compound & symmetry & system & functional & remark & result \\
\hline
Co6NbW & P-6m2, #187 & - & PET-OMat-S (machine-learned potential) & - & ΔEf -0.14 eV/atom \\
Ni6FeMn & P4/mmm, #123 & biaxially strained by -3.6% in the (001) plane & PET-OMat-S (machine-learned potential) & - & E_strained − E_unstrained 24.43 meV/atom; average in-plane stress (tensile positive) -10.69 GPa \\
rhombohedral CrCl3 & R-3 & -0.75% uniaxial strain along [11-20] & r2SCAN+rVV10 & - & mean transverse strain ε_trans 0.161 % \\
CuNiCo2 & P-6m2, #187 & - & DFT (PBE) & - & free-carrier plasma energy in the c direction 5.385 eV; ρ0λ averaged over transport directions 7.133 10⁻¹⁶ Ω m²; in-plane ρλ product 6.280 10⁻¹⁶ Ω m²; ρλ along the c-axis 9.790 10⁻¹⁶ Ω m² \\
CdSnO2 & P4mm & on the lattice of MgSnO2 & LDA+U & - & electron band mass 0.32 m0 \\
Ge2HfN4 & R3m, #160 & - & DFT (PBEsol) & - & computed band gap 1.00 eV \\
VGe2 & P6422, #181 & with the lattice vectors of VSi2 & PW91 & - & electronic DOS in a window of about ±0.2 eV centered on the Fermi energy 0.580 states/eV per atom \\
Ag3SBr & R32, #155 & - & DFT (PBEsol) & - & ΔEf -0.15 eV/atom \\
GaInO3 & R3c, #161 & - & DFT (PBE) & - & lowest ω_opt(Γ) (< 0 if imaginary) 126.1 1/cm \\
Bi2O2Se & I4/mmm, #139 & (001) in-plane biaxial strain of +1.6%, no out-of-plane cell relaxation & DFT (PBEsol) & - & ⟨dNN⟩ 2.527 Å; minimum first-shell distance around Bi 2.331 Å; longest Bi–neighbour distance in the first coordination sphere 2.331 Å \\
CuPt-ordered Ga2PAs & - & - & CHGNet 0.3.0 (machine-learned potential) & - & average volume per atom 22.0 Å³/atom \\
Ge2TiSbTe5 & P3m1, #156 & -1% [11-20] uniaxial strain & rev-vdW-DF2 & - & a-axis lattice constant 4.146 Å; c lattice constant 17.05 Å; volumetric mass density 6.271 g/cc; ⟨dNN⟩ 2.880 Å; minimum first-shell distance around Te 2.824 Å; longest Te–neighbour distance in the first coordination sphere 3.113 Å \\
HfZr2TiSe8 & R3m & - & DFT (PBEsol) & - & a-axis lattice constant 4.906 Å; c lattice constant 35.65 Å; volumetric mass density 6.976 g/cc; ⟨dNN⟩ 2.634 Å; minimum first-shell distance around Se 2.518 Å; longest Se–neighbour distance in the first coordination sphere 2.927 Å \\
Zr2SrBaO6 & Imm2, #44 & - & revPBE & - & computed minimum direct band gap 3.691 eV \\
Ba4Y2ScGaSe10 & Cm & - & PET-OMat-S (machine-learned potential) & without LO-TO splitting & top zone-centre optical mode 311 1/cm \\
Mn2Fe3Pt4Ni3 & Amm2 & -1.5% uniaxial strain along [001] & MACE-MPA-0 (machine-learned potential) & - & average volume per atom 13.3 Å³/atom \\